DFT results

| crystal | case | method | remark | result |
|---|---|---|---|---|
| amorphous InGaZnO4 of low density (5.53 g/cm³) | Ga atom (bonded to 4 O; to 5 O without the defect; 2.46 Å from the defect) at an O vacancy (charge +2; the missing O was bonded to 1 In, 2 Ga and 1 Zn; nearest metals In at 2.4 Å, Ga at 2.5 Å, Zn at 2.5 Å, Ga at 2.7 Å and Ga at 3.3 Å) | LAK on r2SCAN geometries | such values missed their lab check; a learned potential made the glass | quadrupole coupling C_Q of ⁷¹Ga 9.4 MHz |
| amorphous In-Ga-Zn oxide (In:Ga:Zn = 3:1:2) | Ga atom (bonded to 4 O; 3.01 Å from the defect) at an O vacancy holding two H (charge 0; as two H on metals; the missing O was bonded to 4 In; nearest metals In at 1.9 Å, In at 2.2 Å, In at 2.4 Å, In at 2.4 Å and Ga at 3.4 Å) | HSE06 on r2SCAN geometries | such values missed their lab check; a learned potential made the glass | quadrupole coupling C_Q of ⁷¹Ga 11.5 MHz |
| amorphous indium-gallium oxide (3:1 In:Ga) | Ga atom (bonded to 5 O at 1.90 to 1.98 Å), melt-quench model no. 2, without defects | HSE06 on r2SCAN geometries | such values missed their lab check; a learned potential made the glass | quadrupole coupling C_Q of ⁷¹Ga 12.6 MHz |
| amorphous gallium-zinc oxide (1:2 Ga:Zn) | Ga atom (neighbours O at 1.85, 1.86, 1.86 and 1.90 Å; nearest metal Ga at 2.93 Å; 2.84 Å from the defect) at interstitial H (charge +1; as a hydroxyl; nearest metals Zn at 2.5 Å, Zn at 2.7 Å, Zn at 2.8 Å, Ga at 2.8 Å and Ga at 3.1 Å) | r2SCAN meta-GGA | such values missed their lab check; a learned potential made the glass; includes a lasting rearrangement of the glass | quadrupole coupling C_Q of ⁷¹Ga -9.6 MHz; field-gradient asymmetry η 0.83 |
| amorphous Ga2O3 | Ga atom (with a share of the trapped electrons; neighbours O at 1.93, 1.93 and 1.94 Å; nearest metal Ga at 2.46 Å; 1.14 Å from the defect) at an O vacancy (charge 0; the missing O was bonded to 3 Ga; nearest metals Ga at 1.1 Å, Ga at 1.7 Å, Ga at 2.6 Å, Ga at 3.1 Å and Ga at 3.5 Å) | LAK on r2SCAN geometries | such values missed their lab check; a learned potential made the glass | quadrupole coupling C_Q of ⁷¹Ga -17.7 MHz; field-gradient asymmetry η 0.49 |
| amorphous multicomponent oxide with In, Ga and Zn cations in a mole ratio of 2:1:1 | Ga atom (bonded to 4 O; 2.65 Å from the defect) at interstitial H (charge -1; as H on metal; nearest metals In at 1.8 Å, Ga at 2.6 Å, Zn at 2.7 Å, Zn at 2.7 Å and In at 2.7 Å) | r2SCAN meta-GGA | such values missed their lab check; a learned potential made the glass; usually not the lowest form at this charge; includes a lasting rearrangement of the glass; the sign means little, as η is near 1 | quadrupole coupling C_Q of ⁷¹Ga -12.6 MHz; field-gradient asymmetry η 0.97 |
| amorphous multicomponent oxide with In, Ga and Zn cations in a mole ratio of 3:1:1 | Ga atom (bonded to 5 O; 2.96 Å from the defect) at interstitial H (charge -1; as a hydroxyl; nearest metals Zn at 2.3 Å, Zn at 2.5 Å, In at 2.5 Å, In at 2.8 Å and Ga at 3.0 Å) | r2SCAN meta-GGA | such values missed their lab check; a learned potential made the glass; metals trap two of the electrons, and in HSE06 such forms are almost never as stable as charge +1; includes a lasting rearrangement of the glass | quadrupole coupling C_Q of ⁷¹Ga -15.9 MHz; field-gradient asymmetry η 0.08 |
| amorphous multicomponent oxide with In, Ga and Zn cations in a mole ratio of 2:2:1 | Ga atom (bonded to 4 O; 3.61 Å from the defect) at interstitial H (charge -1; as H on metal; nearest metals In at 1.8 Å, In at 2.1 Å, Ga at 3.3 Å, Zn at 3.4 Å and In at 3.6 Å) | LAK on r2SCAN geometries | such values missed their lab check; a learned potential made the glass; usually not the lowest form at this charge; the sign means little, as η is near 1 | quadrupole coupling C_Q of ⁷¹Ga 13.9 MHz |
| amorphous multicomponent oxide with In, Ga and Zn cations in a mole ratio of 4:1:1 | Ga atom (bonded to 5 O; to 6 O without the defect; 3.56 Å from the defect) at interstitial H (charge -1; as H on metal; nearest metals In at 1.8 Å, In at 2.5 Å, In at 2.9 Å, Zn at 3.3 Å and Zn at 3.5 Å) | r2SCAN meta-GGA | such values missed their lab check; a learned potential made the glass; usually not the lowest form at this charge; includes a lasting rearrangement of the glass | quadrupole coupling C_Q of ⁷¹Ga -18.5 MHz; field-gradient asymmetry η 0.63 |
| amorphous In-Ga oxide (In:Ga = 1:1) | Ga atom (bonded to 5 O at 1.86 to 2.04 Å), defect-free, quenched sample 4 | r2SCAN meta-GGA | such values missed their lab check; a learned potential made the glass | quadrupole coupling C_Q of ⁷¹Ga 6.6 MHz; field-gradient asymmetry η 0.84 |
| amorphous multicomponent oxide with In, Ga and Zn cations in a mole ratio of 1:1:4 | Ga atom (bonded to 4 O; 3.85 Å from the defect) at interstitial H (charge -1; as a hydroxyl; nearest metals Ga at 2.5 Å, Zn at 2.7 Å, In at 2.8 Å, Ga at 3.4 Å and Zn at 3.6 Å) | r2SCAN meta-GGA | such values missed their lab check; a learned potential made the glass; metals trap two of the electrons, and in HSE06 such forms are almost never as stable as charge +1; includes a lasting rearrangement of the glass | quadrupole coupling C_Q of ⁷¹Ga -16.5 MHz; field-gradient asymmetry η 0.17 |
| amorphous In-Ga-Zn oxide (In:Ga:Zn = 1:3:2) | Ga atom (bonded to 5 O at 1.90 to 2.07 Å), defect-free, quenched sample 1 | HSE06 on r2SCAN geometries | such values missed their lab check; a learned potential made the glass | quadrupole coupling C_Q of ⁷¹Ga 20.1 MHz |